formula	theory	remark	result
P-3m1 MgCl2(0001) on Cmcm Al2TiO5(010)	r2SCAN+rVV10 with HSE06 band edges	-	band offset VBM(MgCl2) − VBM(Al2TiO5) -0.0587 eV; band offset CBM(MgCl2) − CBM(Al2TiO5) 2.22 eV
Cu(111)/V2C(110) interface	r2SCAN+rVV10	-	reversible work per unit area to separate the interface into two free surfaces 3.24 J m-2; work of adhesion W_ad (at most 2γ_metal) 3.24 J m-2; contact angle (CA) 41.7 °; interface spacing 1.75 Å
Y5Ge3 on Ge(111)	r2SCAN with HSE06 band edges	-	n-SBH 0.524 eV; p-SBH 0.128 eV
junction between InAs and In0.4375Al0.5625As0.75Sb0.25 on AlSb(001)	HSE06 + spin-orbit coupling	-	band offset CBM(In0.4375Al0.5625As0.75Sb0.25) − CBM(InAs) 0.729 eV; band offset VBM(InAs) − VBM(In0.4375Al0.5625As0.75Sb0.25) -0.0396 eV; calculated band gap E_g of InAs 0.175 eV; calculated band gap E_g of In0.4375Al0.5625As0.75Sb0.25 0.865 eV
Al2O3(01-12) [R-3c]/NiWO4(010) [P2/c] heterostructure	r2SCAN+rVV10 with HSE06 band edges	-	band offset VBM(Al2O3) − VBM(NiWO4) 0.391 eV; band offset CBM(Al2O3) − CBM(NiWO4) 4.70 eV
junction between NaSbO3 and BiAlO3 on CaTiO3(001)	a dielectric-dependent hybrid + spin-orbit coupling	-	band offset VBM(NaSbO3) − VBM(BiAlO3) -1.82 eV; calculated band gap E_g of NaSbO3 3.93 eV; calculated band gap E_g of BiAlO3 2.74 eV
TaO2(101) [P4_2/mnm]/Si(111) [Fd-3m] interface	r2SCAN+rVV10 with HSE06 band edges	this method failed a lab check: a barrier's change between two metals on one substrate	n-SBH 0.635 eV; p-SBH 0.480 eV
NaCl(100) [Fm-3m]/BeTe(110) [F-43m], coincidence cell 2	r2SCAN+rVV10	-	work per unit area to separate the interface into two free surfaces 0.256 J m-2; shortest film–substrate distance 2.16 Å; interface dipole Δ -1.74 eV